| Compound | Space group | Case | Method | Remark | Result |
|---|---|---|---|---|---|
| Sb2S2Te | Cm | - | DFT-LDA | - | CBM effective mass 0.17 m_e |
| ZnGePAs (11-20) surface | R3m | 8.0 Å film | DFT (PBEsol) | doubtful: it includes the strain energy of another functional's geometry | γ_surf 0.57 J m⁻² |
| Mg2SiGeN4 | Pc | - | DFT-LDA | - | density 3.889 g/cc; average nearest-neighbour interatomic distance 1.832 angstrom; unit-cell parameter a 5.049 angstrom; length of lattice vector b 5.352 angstrom; cell length c 8.212 angstrom; cell angle beta (conventional cell) 127.8 ° |
| ordered HfSe1.5Te0.5 | P2_1/m | neutral interstitial O atom (O(i)), 24-atom cell, from the pure elements | DFT (PBE) | doubtful: it includes the strain energy of another functional's geometry | defect formation enthalpy ΔH_f -1.93 eV |
| CuSnO2 | P4mm | 2D sheet, 1 layer | PBE+D3(BJ) | - | ΔH_f -0.74 eV per atom |
| NbCoPb | F-43m | - | DFT (PBEsol) | - | unit-cell parameter a 5.977 angstrom; density 11.17 g/cc; average nearest-neighbour interatomic distance 2.588 angstrom; average distance between Pb and its 4 nearest neighbours 2.588 angstrom |
| HfSSe | P2/m | - | HSE06@PBE | - | calculated minimum vertical band gap 1.619 eV |
| TaAlLi4O6 (010) surface | Amm2 | 15.5 Å film | PBE0@PBE | - | calculated minimum vertical band gap 6.179 eV |
| LiAgCO3 | P21 | - | HSE06@PBE | - | calculated E_g 3.42 eV |
| ordered Sn0.5Si0.5C | P3m1 | neutral vacant C site (Va(C)) (site 1 of 6), 36-atom cell, from the pure elements | PET-OMat-S (machine-learned potential) | - | defect formation enthalpy ΔH_f 2.46 eV |
| ordered Ga0.75Al0.25P | Amm2 | neutral native Al interstitial (Al(i)), 32-atom cell, from the pure elements | DFT (PBEsol) | doubtful: it includes the strain energy of another functional's geometry | defect formation enthalpy ΔH_f 2.72 eV |
| KNa3Au8 | P3m1 | - | DFT (PBE) | - | mean atomic volume 21.7 A^3/atom |
| ordered Hf0.5Zr0.5N (110) surface | P4/mmm | 9.0 Å film | DFT-LDA | - | E_vac − E_F 2.49 eV |
| Pt2SrBaSb6 (110) surface | Amm2 | 10.6 Å film | DFT (PBE) | - | average nearest-neighbour interatomic distance 2.846 angstrom; slab thickness between the outermost nuclei 8.548 angstrom; shortest interatomic distance d_min 2.614 angstrom |
| GaB6As | C2 | neutral B vacancy (site 11 of 12), 32-atom cell | r2SCAN meta-GGA | - | electronic DOS in a window of about ±0.4 eV centered on the Fermi energy 0.110 states/eV per atom |
| HfGeO4 | Cmmm | (100) surface, 12.9 Å film | DFT (PBEsol) | doubtful: it includes the strain energy of another functional's geometry | γ_surf 0.99 J m⁻² |
| TaSiC2 (11-20) surface | R3m | 6.4 Å film | DFT (PBE) | - | E_vac − E_VBM 4.24 eV |
| SnGe4Si (11-20) surface | P3m1 | 8.2 Å film, hydrogen-capped | r2SCAN meta-GGA | - | E_vac − E_VBM 4.65 eV |
| 2H-molybdenum ditelluride | P6_3/mmc | 2D sheet, 3 layers | rVV10 | - | cleavage energy 0.47 J m⁻² |
| SnSi5C6 | Cm | Bi substituting for Sn, 1 in 4 | MACE-MPA-0 (machine-learned potential) | - | substitution energy 2.25 eV |
| CrNaSe2 | R-3m | - | r2SCAN meta-GGA | - | ΔH_f -1.10 eV per atom |
| Al2RhRu | - | thin (110)-oriented layer, about 10 Å thick, with Ti for the outermost Al | vdW-DF-cx | - | calculated E_g 0.00 eV |
| Mo2Ta2SSe7 | P3m1 | - | r2SCAN meta-GGA | - | electronic DOS in a window of about ±0.4 eV centered on the Fermi energy 0.342 states/eV per atom |
| tantalum diselenide (TaSe2) | - | neutral vacant Se site (Va(Se)) in a sheet, 36-atom cell | DFT (PBE) | - | electronic DOS in a window of about ±0.4 eV centered on the Fermi energy 0.337 states/eV per atom |
| Mo4SeS5Te2 | - | 2D sheet | r2SCAN meta-GGA | doubtful | E_vac − E_VBM 5.65 eV |
| ordered AlP0.25Sb0.75 | Pmm2 | - | DFT (PBEsol) | - | Γ-point frequency of the computational cell's topmost phonon branch 393.5 1/cm |
| InGaSe2 | Cm | sheet, 2 layers | PBE+D3(BJ) | - | directionally averaged hole effective mass (harmonic mean) 1.700 m_e |
| ordered Hf0.4Zr0.6O2 | I4/mmm | substitutional N impurity at the O site (N(O)) (site 3 of 3), 5% N | DFT (PBE) | - | unit-cell parameter a 3.602 angstrom; cell length c 25.81 angstrom; ⟨d⟩ from the doped site to its 4 NNs 2.232 angstrom; volume change per atom 0.974 % |
| MoCrS2Se2 | P3m1 | P substituting for S (next to 3 Mo), 25% P | PBE+D2 | doubtful | total magnetic moment per cell 0.309 μB; maximum site-projected spin moment 0.105 μB |
| chromium vanadate-III (110) surface | - | 13.9 Å film | DFT (PBE) | - | E_vac − E_VBM 4.98 eV |
| ordered GaSe0.5S0.5 | R3m | 2D sheet, 2 layers | DFT-LDA | doubtful | E_vac − E_VBM 5.99 eV |
| LuLa3O6 (010) surface | Cm | 3.8 Å film | HSE06 hybrid DFT | - | calculated minimum vertical band gap 4.015 eV |